Calculated properties

ZnCu₂Sr₂O₂Se₂ (I4/mmm)
functional: r2SCAN meta-GGA
formation energy: -1.61 eV/atom

ZnHgCd₂Se₄ (P4̄m2)
functional: GAM
formation energy: -0.41 eV/atom

Co₂FeSb (I4/mmm), -1.5% biaxial strain in the (001) plane
functional: DFT (PBEsol)
volume: 12.5 Å³/atom

tellurium trioxide (P6₃22)
functional: DFT (PBEsol)
remark: without LO-TO splitting
highest zone-center phonon: 759 cm-1

MnIr5 (P2/m)
functional: r2SCAN meta-GGA
density of states within about 0.4 eV of the Fermi level: 0.846 states/eV per atom
spin polarisation near the Fermi level: 23.57 %
largest spin moment on one atom: 3.445 μB

Zn₄SSeTe₂ (Cm)
functional: Stillinger-Weber (force field)
lowest optical phonon at the zone centre (negative if imaginary): 78.94 cm⁻¹

Al4P2AsSb (I-42m)
functional: DFT (PBEsol)
bulk modulus: 73 GPa

Sn₃La₂SiSb₂ (Fmmm)
functional: HSE06 hybrid DFT
theoretical band gap: 0.00 eV

Al₅P₂AsN₂ (I4̄m2)
functional: r2SCAN meta-GGA
electron effective mass: 0.36 m_e

AgYSr₂Te₄ (P2/m)
functional: r2SCAN meta-GGA
volume: 33.3 Å³/atom

GeNi₃Si₂ (P4mm)
functional: DFT (PBEsol)
volume: 12.5 Å³/atom

SnMo₂S₆ (P3̄m1)
functional: r2SCAN+rVV10
density: 4.750 g/cm³
mean distance to the nearest neighbour: 2.465 Å
lattice constant a: 3.398 Å
lattice constant c: 17.58 Å
mean distance from the Mo site to its 6 nearest neighbours: 2.445 Å